formula, space group, method, DOS at the Fermi level [per eV per atom]
ZnGa6Al, #12, DFT-r2SCAN, 0.33
Ra2ScIrO6, #225, DFT-r2SCAN, 0.28
Pd7Cu, Fm-3m, DFT-r2SCAN, 1.20
NiPdCu2, #123, DFT-r2SCAN, 0.58
La2IrAgZn, #11, DFT-r2SCAN, 0.59
ScNiZn, Pnma, DFT-r2SCAN, 0.49
Sc3RhInAl2Ge2, #38, DFT-r2SCAN, 0.33
BaPd4P2, #65, DFT-r2SCAN, 0.62
LaHg2, #191, DFT-r2SCAN, 0.69
Sr4Mn3Ge3O15, #176, r2SCAN+U, 0.14
Sr2Au12Zn5, #166, DFT-r2SCAN, 0.33
Sc4NCl5, C2/m, DFT-r2SCAN, 0.14
Ca5La, #189, DFT-r2SCAN, 0.80
SrRh2Zn3, #63, DFT-r2SCAN, 0.36
Sc2WFe3, #194, DFT-r2SCAN, 0.86
Ti2Bi, Cmcm, DFT-r2SCAN, 0.78